Calculated properties

Q: What does r2SCAN meta-GGA give for titanium-site tantalum (next to 4 Al and 8 Co) in Al3Co6NbTi2 [No. 25] (on 1 of 8 sublattice sites)?
A: The substitution energy is 0.95 eV.